DFT results

Task: estimate the MACE-MPA-0 (machine-learned potential) result for rhombohedral PdAg4Cd2Au (space group R-3m, #166).
Answer: elastic constant C11 145.0 GPa, elastic constant C12 74.06 GPa, elastic constant C13 53.15 GPa, elastic constant C33 163.2 GPa and elastic constant C44 15.29 GPa

Task: estimate the PET-OMat-S (machine-learned potential) result for Pb (space group Im-3m) (remark: doubtful: the cell is unstable against strain in DFT).
Answer: elastic constant C11 35.25 GPa, elastic constant C12 44.58 GPa and elastic constant C44 17.33 GPa

Q: What does DFT-PBEsol give for tetragonal WAl (space group P4/mmm, #123) (remark: doubtful: the cell is unstable against strain in DFT)?
A: The elastic constant C11 is 449.0 GPa, the elastic constant C12 is 67.84 GPa, the elastic constant C13 is 117.4 GPa, the elastic constant C33 is 319.0 GPa and the elastic constant C44 is 84.38 GPa.

Q: What does PET-OMAD-S (machine-learned potential) give for ScAlBN3 (space group P3m1)?
A: The elastic constant C11 is -56.00 GPa, the elastic constant C12 is 471.9 GPa, the elastic constant C13 is 106.8 GPa, the elastic constant C33 is 473.1 GPa and the elastic constant C44 is -660.5 GPa.

Task: estimate the PET-OMat-S (machine-learned potential) result for cubic NiFe (space group Pm-3m, #221) (remark: doubtful: the cell is unstable against strain in DFT).
Answer: elastic constant C11 22.06 GPa, elastic constant C12 187.3 GPa and elastic constant C44 94.73 GPa

Q: What does DFT-r2SCAN give for delta-hafnium dihydride (remark: doubtful: the cell is unstable against strain in DFT)?
A: The elastic constant C11 is 103.3 GPa, the elastic constant C12 is 183.8 GPa and the elastic constant C44 is -28.03 GPa.

Q: What does MACE-MPA-0 (machine-learned potential) give for trigonal Mo2PtCo (space group P3m1, #156)?
A: The elastic constant C11 is 235.0 GPa, the elastic constant C12 is 238.6 GPa, the elastic constant C13 is 150.2 GPa, the elastic constant C33 is 350.9 GPa and the elastic constant C44 is -30.17 GPa.

Task: estimate the revPBE result for cubic disodium oxide (space group Pn-3m, #224).
Answer: elastic constant C11 24.48 GPa, elastic constant C12 28.28 GPa and elastic constant C44 14.21 GPa

Task: estimate the DFT-PBEsol result for tetragonal Cu2AlSe2 (space group I4/mmm, #139) (remark: doubtful: the cell is unstable against strain in DFT).
Answer: elastic constant C11 96.09 GPa, elastic constant C12 27.38 GPa, elastic constant C13 41.02 GPa, elastic constant C33 143.3 GPa and elastic constant C44 -37.78 GPa

Q: What does SevenNet-0 (machine-learned potential) give for tetragonal ZrVNiSi2 (space group I-4m2, #119)?
A: The elastic constant C11 is 171.5 GPa, the elastic constant C12 is 173.9 GPa, the elastic constant C13 is 145.8 GPa, the elastic constant C33 is 251.8 GPa and the elastic constant C44 is 55.52 GPa.

Q: What does PBE+D3(BJ) give for hexagonal SnWS4 (space group P-6m2, #187) (remark: doubtful: the cell is unstable against strain in DFT)?
A: The elastic constant C11 is 193.2 GPa, the elastic constant C12 is 57.77 GPa, the elastic constant C13 is 8.51 GPa, the elastic constant C33 is 50.88 GPa and the elastic constant C44 is -11.47 GPa.

Task: estimate the AM05 result for cubic tantalum metal (space group Fm-3m, #225) (remark: doubtful: the cell is unstable against strain in DFT).
Answer: elastic constant C11 108.4 GPa, elastic constant C12 248.3 GPa and elastic constant C44 58.22 GPa

Task: estimate the DFT (LDA) result for rhombohedral cuprous aluminate (space group R3m, #160) (remark: doubtful: the cell is unstable against strain in DFT).
Answer: elastic constant C11 47.11 GPa, elastic constant C12 237.4 GPa, elastic constant C13 110.2 GPa, elastic constant C33 172.8 GPa and elastic constant C44 -148.5 GPa

Task: estimate the DFT-PBE result for tetragonal ordered PbS0.5Se0.5 (space group P-4m2, #115).
Answer: elastic constant C11 29.76 GPa, elastic constant C12 38.84 GPa, elastic constant C13 31.66 GPa, elastic constant C33 34.85 GPa and elastic constant C44 -4.92 GPa

Task: estimate the MACE-MPA-0 (machine-learned potential) result for trigonal Tl2LiInCl6 (space group P-3m1, #164).
Answer: elastic constant C11 15.07 GPa, elastic constant C12 10.43 GPa, elastic constant C13 1.06 GPa, elastic constant C33 27.65 GPa and elastic constant C44 -1.00 GPa

Task: estimate the DFT-PBEsol result for ScInSn (space group F-43m) (remark: doubtful: the cell is unstable against strain in DFT).
Answer: elastic constant C11 34.11 GPa, elastic constant C12 56.17 GPa and elastic constant C44 -21.40 GPa

Q: What does DFT-PBEsol give for rhombohedral Ba2LaTaO6 (space group R-3, #148) (remark: doubtful: the cell is unstable against strain in DFT)?
A: The elastic constant C11 is 160.7 GPa, the elastic constant C12 is 162.9 GPa, the elastic constant C13 is 92.23 GPa, the elastic constant C33 is 178.5 GPa and the elastic constant C44 is -19.70 GPa.

Q: What does SevenNet-0 (machine-learned potential) give for tetragonal Ba3Sc2O5F2 (space group I4/mmm, #139)?
A: The elastic constant C11 is 138.0 GPa, the elastic constant C12 is 52.55 GPa, the elastic constant C13 is 30.33 GPa, the elastic constant C33 is 63.93 GPa and the elastic constant C44 is -26.66 GPa.

Q: What does LAK give for WZ indium(III) arsenide?
A: The elastic constant C11 is 19.98 GPa, the elastic constant C12 is 104.5 GPa, the elastic constant C13 is 21.16 GPa, the elastic constant C33 is 123.6 GPa and the elastic constant C44 is 21.06 GPa.

Task: estimate the PET-OMAD-S (machine-learned potential) result for cubic silver(I) oxide (space group Fm-3m, #225).
Answer: elastic constant C11 134.9 GPa, elastic constant C12 91.39 GPa and elastic constant C44 -6.85 GPa

Q: What does DFT-PBE give for Ti (space group Im-3m) (remark: doubtful: the cell is unstable against strain in DFT)?
A: The elastic constant C11 is 92.80 GPa, the elastic constant C12 is 113.7 GPa and the elastic constant C44 is 41.20 GPa.

Task: estimate the SevenNet-0 (machine-learned potential) result for tetragonal K5NCl2 (space group P4/mmm, #123).
Answer: elastic constant C11 16.72 GPa, elastic constant C12 10.03 GPa, elastic constant C13 9.93 GPa, elastic constant C33 16.31 GPa and elastic constant C44 0.10 GPa

Task: estimate the PET-MAD-S 1.6 (machine-learned potential) result for Bi3AlN4 (space group P-43m) (remark: doubtful: the cell is unstable against strain in DFT).
Answer: elastic constant C11 126.9 GPa, elastic constant C12 95.29 GPa and elastic constant C44 -110.6 GPa

Q: What does MACE-MPA-0 (machine-learned potential) give for cubic CoV2 (space group Fm-3m, #225) (remark: doubtful: the cell is unstable against strain in DFT)?
A: The elastic constant C11 is 175.6 GPa, the elastic constant C12 is 107.5 GPa and the elastic constant C44 is -6.90 GPa.

Task: estimate the MACE-MPA-0 (machine-learned potential) result for rhombohedral Na2Li2OS (space group R3m, #160).
Answer: elastic constant C11 -361.3 GPa, elastic constant C12 433.6 GPa, elastic constant C13 24.26 GPa, elastic constant C33 70.56 GPa and elastic constant C44 -40.31 GPa

Q: What does MACE-MPA-0 (machine-learned potential) give for AgPd2AuGe2 (space group P3m1)?
A: The elastic constant C11 is 109.9 GPa, the elastic constant C12 is 127.3 GPa, the elastic constant C13 is 71.33 GPa, the elastic constant C33 is 72.14 GPa and the elastic constant C44 is 16.52 GPa.

Task: estimate the PET-OMAD-S (machine-learned potential) result for Nb2Ta3C5 (space group R3m).
Answer: elastic constant C11 258.6 GPa, elastic constant C12 364.3 GPa, elastic constant C13 66.76 GPa, elastic constant C33 188.6 GPa and elastic constant C44 81.84 GPa

Q: What does DFT-PBE give for trigonal Pb2SbCl (space group P3m1, #156)?
A: The elastic constant C11 is 37.33 GPa, the elastic constant C12 is 17.78 GPa, the elastic constant C13 is 16.57 GPa, the elastic constant C33 is 22.13 GPa and the elastic constant C44 is -2.03 GPa.

Task: estimate the DFT-r2SCAN result for TiGe (space group F-43m) (remark: doubtful: the cell is unstable against strain in DFT).
Answer: elastic constant C11 58.07 GPa, elastic constant C12 70.63 GPa and elastic constant C44 -5.11 GPa

Q: What does SevenNet-l3i5 (machine-learned potential) give for hexagonal KSnAs (space group P63/mmc, #194)?
A: The elastic constant C11 is 33.20 GPa, the elastic constant C12 is 53.77 GPa, the elastic constant C13 is 7.18 GPa, the elastic constant C33 is 17.46 GPa and the elastic constant C44 is 5.27 GPa.

Task: estimate the MACE-MPA-0 (machine-learned potential) result for cubic Pd3Ge (space group Fm-3m, #225) (under 15 GPa).
Answer: elastic constant C11 220.0 GPa, elastic constant C12 269.9 GPa and elastic constant C44 44.74 GPa

Q: What does GFN1-xTB (tight binding) give for Pt (space group Fm-3m)?
A: The elastic constant C11 is 194.8 GPa, the elastic constant C12 is 193.9 GPa and the elastic constant C44 is -32.93 GPa.
Experimentally, it has a C11 of 346.7 GPa (single crystal, 300 K), a C12 of 251 GPa (cubic, single crystal, 298 K) and a C44 of 76.5 GPa (single crystal, 300 K).